Simulation summary

PET-MAD-S 1.6 (machine-learned potential) predicts that Ca2TeSe (P4/mmm) (3 + 3 superlattice) has a volume of 29 Å³/atom. DFT-PBE gives NbO2F (P4/mmm) a volume of 16 Å³/atom.